step from cyclo[C(CC)CHCHCHCHCH]* and O* (initial state) to cyclo[C(CC)CCHCHCHCH]* and OH* (final state) on the Ru(10-15) facet by harmonic transition-state theory on r2SCAN+rVV10//rev-vdW-DF2 (remark: the same calculation in rev-vdW-DF2 missed its lab check on barriers) → log10(k$_{f}$/s⁻¹) at 200 °C, per site at unit coverages -3.4, log10(k$_{f}$/s⁻¹) at 300 °C, per site at unit coverages -0.5, log10(k$_{f}$/s⁻¹) at 400 °C, per site at unit coverages 1.5, log10(k$_{rev}$/s⁻¹) at 300 °C, per site at unit coverages 2.8
the reaction cyclo[C(CHCH2)CHCHCHCHCH]* → cyclo[C(CHCH)CHCHCHCHCH]* + H* on Mo(321) by harmonic transition-state theory on RPBE//rev-vdW-DF2 → decadic logarithm of the forward rate coefficient in s⁻¹ at 200 °C 2.8, decadic logarithm of the forward rate coefficient in s⁻¹ at 300 °C 4.6, decadic logarithm of the forward rate coefficient in s⁻¹ at 400 °C 5.9, log10(k$_{rev}$/s⁻¹) at 300 °C, per site at unit coverages 1.7, reactive sticking coefficient at 300 °C (log10) 0.0